DFT results

r²SCAN run on MnPa2Se6 (P2_1/c) finished: net magnetization = 0.27 T
r²SCAN run on HfNb2Mn3 (P4/mmm) finished: net magnetization = 0.045 T, spin polarization of the density of states at the Fermi level = -57 %
r2SCAN+rVV10 run on RbPuGeS3 (P21/m) finished: net magnetization = 0.34 T
r2SCAN+U run on K4MnF6 (R-3c) finished: net magnetization = 0.31 T
r²SCAN run on EuYSi2O7 (C2) finished: net magnetization = 0.48 T
r²SCAN run on Zr5AlSn2 (I4/mcm) finished: net magnetization = 0.030 T, spin polarization of the density of states at the Fermi level = -26 %
r²SCAN run on V4MoCr5 (P4/mmm) finished: net magnetization = 0.25 T, spin polarization of the density of states at the Fermi level = -62 %
r²SCAN run on Y3ZrCo8 (R3m) finished: net magnetization = 0.49 T, spin polarization of the density of states at the Fermi level = -58 %
r2SCAN+U run on MnInVF6 (C2) finished: net magnetization = 0.54 T
r2SCAN+rVV10 run on Na3Mn2UTe6 (C2/m) finished: net magnetization = 0.37 T, spin polarization of the density of states at the Fermi level = 100 %
r2SCAN+rVV10 run on Tl3GaCr2Te6 (C2/m) finished: net magnetization = 0.21 T, spin polarization of the density of states at the Fermi level = -1 %
r²SCAN run on Ba5PuN4F2 (Amm2) finished: net magnetization = 0.17 T
r²SCAN run on SrNi5 (P6/mmm) finished: net magnetization = 0.36 T, spin polarization of the density of states at the Fermi level = -71 %
r2SCAN+U run on RbSrPuBr6 (P-31c) finished: net magnetization = 0.15 T
r²SCAN run on Hf2Fe3Co (R-3m) finished: net magnetization = 0.96 T, spin polarization of the density of states at the Fermi level = -21 %
r2SCAN+rVV10 run on Tl2CeYS4 (P2/m) finished: net magnetization = 0.054 T